Simulation summary

When a Zn dopant on a Ga site adjacent to a missing Ga atom in gallium arsenide (GaAs) (spin-polarized, total moment 0 μB at charge state -2 and 1 μB at charge state -3) is calculated with DFT-HSE06 (remark: the same atoms are lower as another defect; the spin is unsure; the pair isn't bound at some charges), the mass-weighted structural difference ΔQ = (Σ mi ΔR_i²)^½ between charge states -2 and -3 is 9.85 amu^½ Å and the peak atomic displacement for the -2/-3 charge-state pair is 0.87 Å.
We ran DFT-r2SCAN on a Si dopant on a Hf site adjacent to a W dopant on a Hf site in m-hafnia (net magnetization 1 μB (q = +1), 2 μB (q = 0), metastable geometry for q = +1) and found that its mass-weighted structural difference ΔQ = (Σ mi ΔR_i²)^½ between charge states +1 and 0 is 1.70 amu^½ Å and its peak atomic displacement for the +1/0 charge-state pair is 0.11 Å.